ωB97X-D3(BJ) predicts that gaseous Zn(CH2SiMe3)Cl⁺ (doublet, cation of: chloro(trimethylsilylmethyl)zinc) has a Zn–C distance (center to ligand) of 2.020 angstrom, a Zn–Cl interatomic distance of 2.062 angstrom and a bond angle ∠(C–Zn–Cl) of 178 degrees. ωB97X-D3(BJ) predicts that gaseous Zn(nBu) (name: butylzinc) has a Zn–C distance (center to ligand) of 2.048 angstrom. ωB97X-D3(BJ) gives gaseous ZnEt(nPr)⁺ (doublet, cation of: ethyl(propyl)zinc) a Zn–C distance (center to ligand) of 2.060 angstrom and a bond angle ∠(C–Zn–C) of 178 degrees. ωB97X-D3(BJ) predicts that gaseous ZnMe(OtBu)⁺ (doublet, cation of: (tert-butoxo)(methyl)zinc) has a Zn–C distance (center to ligand) of 1.913 angstrom, a Zn–O interatomic distance of 1.918 angstrom and a bond angle ∠(C–Zn–O) of 178 degrees. ωB97X-D3(BJ) gives gaseous ZnMe(hmds)⁻ (doublet, anion of: (bis(trimethylsilyl)amido)(methyl)zinc) (remark: the ion is at best metastable) a Zn–C distance (center to ligand) of 2.039 angstrom, a Zn–N interatomic distance of 2.003 angstrom and a bond angle ∠(C–Zn–N) of 119 degrees. ωB97X-D3(BJ) gives gaseous ZnMe2(PH3) (name: dimethyl(phosphine)zinc) a Zn–C distance (center to ligand) of 1.961 angstrom, a Zn–P interatomic distance of 2.888 angstrom, a bond angle ∠(C–Zn–C) of 169 degrees, a smallest angle between Zn–C and Zn–P bonds at the same Zn atom of 88 degrees and a largest carbon–zinc–phosphorus bond angle of 103 degrees. ωB97X-D3(BJ) predicts that gaseous ZnEt(OSiMe3) (name: ethyl(trimethylsiloxo)zinc) has a Zn–C distance (center to ligand) of 1.934 angstrom, a Zn–O interatomic distance of 1.773 angstrom and a bond angle ∠(C–Zn–O) of 179 degrees. ωB97X-D3(BJ) predicts that gaseous ZnPh⁻ (singlet, anion of: phenylzinc) has a Zn–C distance (center to ligand) of 2.193 angstrom.